Formula & System & Functional & Remark & Result \\
\hline
W (110), bare & reaction C4H12NSi* + H2O → C4H13NOSi + H* at a full inhibitor layer of bis(dimethylamino)dimethylsilane (bound by SiMe2(NMe2)2 → SiC4H12N* + C2H6N*; 1.3 per nm²), 1.48 nm² supercell & r²SCAN+rVV10 & this method missed its lab check on layers' densities and losses & surface reaction barrier starting from the adsorbed state 0.28 eV; transition-state energy referenced to the reactants at infinite separation -0.08 eV; highest energy barrier from a minimum lying on the path itself 0.71 eV; ΔE, separated reactants → adsorbed products -1.02 eV; overall reaction energy, separated reactants to separated products 0.48 eV; product desorption energy 1.50 eV \\
chlorine-passivated Si$_{0.5}$Ge$_{0.5}$(100)-(2×1) surface with a single Cl on every dimer atom & reaction BCl3 → BCl2* + Cl* (with further changes of bonds, opening one of the surface's Si-Ge bonds), 1.22 nm² supercell & HSE06-D3(BJ)//r²SCAN+rVV10 & r2SCAN+rVV10 missed its lab check on barriers; one random arrangement of the alloy & surface reaction barrier starting from the adsorbed state 1.88 eV; transition-state energy referenced to the reactants at infinite separation 1.58 eV \\
β-Si3N4(0001) with 6.0 OH and 6.0 NH per nm² & etch step (*N)2(*NH)SiF + H2O(g) → (*N)(*NH)SiF(OH) + *NH (H2O breaking the Si-N back bond (to *N)), 1.50 nm² cell & HSE06-D3(BJ)//r²SCAN+rVV10 with a ωB97M-V cluster correction & r2SCAN+rVV10 missed its lab check on barriers; a higher saddle may lie on the way; the saddle covers only a later part of the step; the saddle may be that of another motion; the surface is metastable, as it has a lower form & E$_{act}$ (adsorbed reactants → TS) 1.85 eV; ΔE‡ measured from the separated reactants 1.32 eV \\
α-cristobalite SiO2(101) with 4.9 Si-H per nm² & reaction Si-H* + SiMe3(NMe2) → Si-NMe2* + SiHMe3 (SiMe3(NMe2) = (dimethylamino)trimethylsilane), 1.63 nm² cell & rev-vdW-DF2//r²SCAN+rVV10 & r2SCAN+rVV10 missed its lab check on barriers & surface reaction barrier starting from the adsorbed state 1.46 eV; transition-state energy referenced to the reactants at infinite separation 1.08 eV \\